Simulation summary

PBEsol predicts that wurtzite ZnS [#186] (+2.25% uniaxial deformation along [1-100]) has a lowest q = 0 optical phonon frequency ν_opt (minus sign if imaginary) of 67.67 cm^-1, a lattice thermal conductivity (κxx + κyy + κzz)/3 at 300 K of 37.73 W m-1 K-1, a κL (⊥ c, 300 K) of 38.01 W m-1 K-1, a κL,c(300 K) of 37.16 W m-1 K-1 and an isotopically pure lattice thermal conductivity κ_pure at 300 K, averaged over x, y and z of 42.26 W m-1 K-1. Experiment gives ZnS (cubic, F-43m) a thermal conductivity of 27 W/(m K) (single crystal, undoped). Experiment gives unstrained ZnS (F-43m) a thermal conductivity of 27 W/(m K) (m-ZnS grade). Experiment gives unstrained ZnS (wurtzite, P63mc) a thermal conductivity of 27 W/(m K) (in the basal plane).
PBEsol predicts that Pb2CGe [#42] has a lowest q = 0 optical phonon frequency ν_opt (minus sign if imaginary) of 39.83 cm^-1.
PET-MAD-S 1.6 (machine-learned potential) predicts that HfMo5 [#123] has a lowest q = 0 optical phonon frequency ν_opt (minus sign if imaginary) of 84.14 cm^-1.
WC gives α′-Ag3In [#221] a lowest q = 0 optical phonon frequency ν_opt (minus sign if imaginary) of 101.2 cm^-1.
PET-OMat-S (machine-learned potential) predicts that Y2PdNiAl4 [#38] has a lowest q = 0 optical phonon frequency ν_opt (minus sign if imaginary) of 111.9 cm^-1.
Stillinger-Weber (force field) predicts that Cd3ZnTe3S [#25] (-1% uniaxial deformation along [001]) has a lowest q = 0 optical phonon frequency ν_opt (minus sign if imaginary) of 57.47 cm^-1.
PBEsol predicts that YSeF [P63mc] has a lowest q = 0 optical phonon frequency ν_opt (minus sign if imaginary) of 44.07 cm^-1, a direction-averaged optical dielectric constant of 5.283, an isotropically averaged refractive index n(λ → ∞) of 2.299 and a birefringence (ne − no) of 0.078.
PBEsol gives wolframite-type NiMoO4 (+2.4% [100] uniaxial strain, lateral dimensions fixed) (remark: not the ground state) a lowest q = 0 optical phonon frequency ν_opt (minus sign if imaginary) of 106.7 cm^-1.
Stillinger-Weber (force field) predicts that ZnHgS2 [#31] (ε_biax = +0.75% in the (001) plane) has a lowest q = 0 optical phonon frequency ν_opt (minus sign if imaginary) of 29.37 cm^-1.
HSE06 gives CuAgBi [P63mc] (on the lattice of CuInBi) a lowest q = 0 optical phonon frequency ν_opt (minus sign if imaginary) of 21.23 cm^-1.
PBEsol predicts that Rb2KTlI4 [#10] (+2.4% uniaxial deformation along [100]) has a lowest q = 0 optical phonon frequency ν_opt (minus sign if imaginary) of 22.28 cm^-1, a direction-averaged optical dielectric constant of 3.453 and an isotropically averaged refractive index n(λ → ∞) of 1.858.
PBEsol predicts that CoSb2-type IrN2 (-1.2% uniaxial deformation along [010]) has a lowest q = 0 optical phonon frequency ν_opt (minus sign if imaginary) of 177.9 cm^-1.
r2SCAN predicts that AuGeBi [#156] has a lowest q = 0 optical phonon frequency ν_opt (minus sign if imaginary) of 68.67 cm^-1.
PBEsol gives Mg2Cu3P [#166] a lowest q = 0 optical phonon frequency ν_opt (minus sign if imaginary) of 108.0 cm^-1.
vdW-DF-cx gives Ba3CaAu [Pm-3m] a lowest q = 0 optical phonon frequency ν_opt (minus sign if imaginary) of 33.82 cm^-1.
PET-OMat-S+D3(BJ) (machine-learned potential) gives H2AlBr5 [#1] a lowest q = 0 optical phonon frequency ν_opt (minus sign if imaginary) of 30.01 cm^-1.
r2SCAN predicts that Sn2SiGe5 [Cm] (+3% biaxial strain in the (001) plane) has a lowest q = 0 optical phonon frequency ν_opt (minus sign if imaginary) of 53.69 cm^-1.
SevenNet-l3i5 (machine-learned potential) gives HgZn3SeTe3 [R3m] a lowest q = 0 optical phonon frequency ν_opt (minus sign if imaginary) of 22.11 cm^-1.
HSE06 gives YAgZnAl2 [#107] (in the YCuZnAl2 lattice) a lowest q = 0 optical phonon frequency ν_opt (minus sign if imaginary) of 101.9 cm^-1.
r2SCAN gives Ti4Ga3Hg [#139] (in the Ti4Cu3Hg lattice) a lowest q = 0 optical phonon frequency ν_opt (minus sign if imaginary) of 102.2 cm^-1.
PBEsol predicts that Y2BiO2 [#139] (ε_biax = -1.2% in the (100) plane) has a lowest q = 0 optical phonon frequency ν_opt (minus sign if imaginary) of 64.96 cm^-1.
r2SCAN+rVV10 gives Ge3S5Se [#146] a lowest q = 0 optical phonon frequency ν_opt (minus sign if imaginary) of 102.6 cm^-1.
PBEsol gives Ag2AsS3 [#44] a lowest q = 0 optical phonon frequency ν_opt (minus sign if imaginary) of 38.53 cm^-1.
PBEsol predicts that A15 V3Au [#223] (ε_biax = -2.4% in the (001) plane) has a lowest q = 0 optical phonon frequency ν_opt (minus sign if imaginary) of 64.70 cm^-1.
HSE06 gives LiPdP [F-43m] a lowest q = 0 optical phonon frequency ν_opt (minus sign if imaginary) of 218.0 cm^-1.
PBEsol predicts that BeMg2ZnSeTe3 [#38] has a lowest q = 0 optical phonon frequency ν_opt (minus sign if imaginary) of 44.46 cm^-1.
r2SCAN predicts that SrPdAl3 [#107] (+3.38% shear deformation between [001] and [110]) has a lowest q = 0 optical phonon frequency ν_opt (minus sign if imaginary) of 104.8 cm^-1.
PET-OMat-S (machine-learned potential) predicts that TaMoNiPt [#47] has a lowest q = 0 optical phonon frequency ν_opt (minus sign if imaginary) of 110.2 cm^-1.
PBEsol predicts that InSnSb [#216] (in the AgSnSb lattice) has a lowest q = 0 optical phonon frequency ν_opt (minus sign if imaginary) of 116.7 cm^-1.
MACE-MPA-0 (machine-learned potential) gives Au3Ag4 [Immm] a lowest q = 0 optical phonon frequency ν_opt (minus sign if imaginary) of 33.78 cm^-1.
rev-vdW-DF2 predicts that zinc-blende GaSb [#216] (+1.2% shear deformation between [001] and [110]) has a lowest q = 0 optical phonon frequency ν_opt (minus sign if imaginary) of 212.0 cm^-1.
r2SCAN+D3(BJ) predicts that BaTiF6 [R-3m] (+2.4% uniaxial strain along [11-20]) has a lowest q = 0 optical phonon frequency ν_opt (minus sign if imaginary) of -34.58 cm^-1, a direction-averaged optical dielectric constant of 2.525 and an isotropically averaged refractive index n(λ → ∞) of 1.589.